First-principles data

We ran harmonic transition-state theory on RPBE//rev-vdW-DF2 on the reaction MoO2(NH)Br2* + H* → MoO2(NH)Br* + HBr* on Mo/N-terminated β-Mo2N(001) (remark: close to its periodic image, so may depend on the cell's size; only an estimate, as no saddle converged) and found that its lg(k_f/s⁻¹) at 200 °C, site-normalised, unit coverages is -6.9, its lg(k_f/s⁻¹) at 300 °C, site-normalised, unit coverages is -3.2 and its lg(k_f/s⁻¹) at 400 °C, site-normalised, unit coverages is -0.6.
When one Bi atom on free-standing monolayer GaSe with one Se vacancy in the upper face (where it lands from below) is calculated with r²SCAN+rVV10 (remark: this method missed its lab check), the height relative to the layer mid-plane (negative below) is -5.47 Å.
When an isolated Cu atom on Mo(110) with a (2×1) O superstructure (1/2 ML, triply coordinated hollow sites) is calculated with transition-state theory on r²SCAN+rVV10 (remark: this method missed its lab check on barriers), the hopping rate per path in the second easiest direction at 25 °C is 4.8e-10 s⁻¹, the hopping rate per path in the second easiest direction at 100 °C is 9.7e-06 s⁻¹, the hopping rate per path in the second easiest direction at 250 °C is 0.79 s⁻¹ and the hopping rate per path in the second easiest direction at 400 °C is 410 s⁻¹.
When the gas-phase ion-pair dissociation e⁻ + WBr5 → WBr4⁺ + Br⁻ + e⁻ is calculated with B2GP-PLYP-D3(BJ)//ωB97X-D3(BJ) (remark: not checked against measurements), the minimum energy thermochemically required for the reaction at 0 K is 6.63 eV.
When a Ga atom (bonded to 5 O at 1.81 to 2.15 Å) in Ga2O3 (amorphous) (defect-free quenched configuration #3) is calculated with r²SCAN with semicore states (remark: such values missed their lab check; a learned potential made the glass), the ⁷¹Ga quadrupolar coupling constant C_Q is -26.0 MHz.
When the reaction [C6H4N3]* + HfCl4 → Cl* + [C6H4N3]HfCl3 at a full inhibitor layer of benzotriazole (bound by benzotriazole + OH* → C6H4N3* + H2O; 2.1 per nm²), less one molecule per cell, on amorphous SiO2 film surface with an areal OH density of 4.1/nm² (10 Pa gas pressure, 1.45 nm² cell) is calculated with transition-state theory on HSE06-D3(BJ)//r²SCAN+rVV10 (remark: not checked against measurements; an unconfirmed saddle; one patch of a glass that a learned potential made; the reference layer relaxed to a lower form; the slab has a lower form; with estimated vibrations), the log10 k_fwd (k_fwd in s⁻¹, adsorbed reactant) at 250 °C is -2.9.
We ran DD-r²SCAN + one-dimensional multiphonon theory with HSE06 coupling on Si on Al's site in wurtzite AlN [P63mc] (net spin 1 μB at charge 0 and 0 μB at charge -1) (remark: one charge is never the lowest (negative U); a lower electronic state was found; such values missed their lab check badly, and real capture can be far faster) and found that its direct multiphonon electron capture cross-section at room temperature, charge state 0 is 1.7e-16 cm².
We ran a mean-field microkinetic model on RPBE//rev-vdW-DF2 (worse than guessing on published processes) on thermal ALD of Rh on Rh(111) from Rh(Me-amd)(CO)2, then HCOOH (doses: 10 Pa for 2 s then 100 Pa for 10 s, with 5 s purges, Me-amd: N,N'-dimethylacetamidinate) (remark: this model missed its lab check; the model has no sink for the precursor's carbon, so any that stays limits growth; self-limited growth; growth that counts as self-limited may still rise with the dose) and found that its net Rh loading per cycle at T = 200 °C is 6.2 atoms/nm².
We ran r²SCAN on an O atom (bonded to 1 In, 1 Ga and 1 Zn; 3.51 Å from the defect) at interstitial H (charge +1; as a hydroxyl; nearest metals Ga at 2.4 Å, Ga at 2.7 Å, In at 2.8 Å, Ga at 3.1 Å and Ga at 3.4 Å) in amorphous In-Ga-Zn oxide (In:Ga:Zn = 3:2:1) (remark: such values missed their lab check; a learned potential made the glass) and found that its C_Q(¹⁷O) is 3.85 MHz and its asymmetry parameter η of the electric field gradient tensor is 0.68.
We ran r²SCAN+rVV10 on wurtzite GaN containing 16.7 at.% ytterbium relative to total cations (stress-free, Ga40Yb8N48 SQS supercell, one configuration) and found that its average volume per cation is 24.24 Å^3, its axial ratio is 1.599 and its mean internal coordinate u is 0.3816.
We ran transition-state theory on optB88-vdW//r²SCAN+rVV10 on tetrakis(dimethylamido)hafnium adsorbed on a full inhibitor layer of ethanethiol (bound by EtSH → C2H5S* + ½ H2; 6.1 per nm²), less one molecule per cell, on bare W(110) (1.48 nm² cell) (remark: not checked against measurements; with estimated vibrations) and found that its log10 of the molecular desorption rate constant in s⁻¹ at 150 °C is 11.9.
We ran r²SCAN on r²SCAN+rVV10 geometries on a C atom (in C4H12NSi; bonded to N and 3 C) of the adsorbed product of the step O-H* + SiH2(NHtBu)2 → O-SiH2(NHtBu)* + tBuNH2 on (0001)-oriented α-Al2O3 with its surface hydroxylated to 15.3 bridging OH per nm² (surface concentration Γ = 0.73 nm⁻²) (remark: the product may have lower forms) and found that its Bader charge on C in the ground state is 0.43 e, its Bader charge of C with the core hole (hole charge included) is -0.68 e and its Bader electron gain ΔN of the adsorbate in response to core ionization (overestimates the transferred charge) is 0.09.